Calculated properties

According to GGA-PBEsol, GaAl3P3Sb in Amm2 has a K0 of 74 GPa.
According to SevenNet-l3i5 (machine-learned potential), ThAg2K2S4 in C2/m has an arithmetic mean of the Voigt and Reuss shear moduli of 13.26 GPa, a Hill-averaged Young's modulus of 34.83 GPa, a VRH Poisson's ratio of 0.313, a polycrystalline P-wave velocity of 3.220 km s⁻¹, a transverse elastic wave velocity in the polycrystal of 1.680 km s⁻¹ and a ΘD (elastic) of 189.7 K.
According to optB88-vdW, hafnium ditelluride in P6_3mc ((0001) biaxial strain, ε = -2%) has a cell volume per atom of 31.3 Å³ per atom.
According to DD-PBE0, ZnSrSb in C2/m has a computed bandgap of 0.61 eV.